First-principles data

When a Ga atom (neighbours O at 1.79, 1.87 and 1.87 Å; nearest metal Zn at 2.76 Å; 1.72 Å from the defect) with the most spin in its sphere at an O vacancy (charge +1; the missing O was bonded to 2 Ga and 1 Zn; nearest metals Ga at 1.7 Å, Zn at 1.9 Å, In at 2.8 Å, Ga at 2.8 Å and In at 3.4 Å) in non-crystalline InGaZnO4 is calculated with HSE06 on r²SCAN geometries (remark: a learned potential made the glass; this form is never the stable one in HSE06), the net s spin on the atom (in its PAW sphere) is 0.081 electrons, the net p spin on the atom (in its PAW sphere) is 0.116 electrons and the net d spin on the atom (in its PAW sphere) is 0.013 electrons.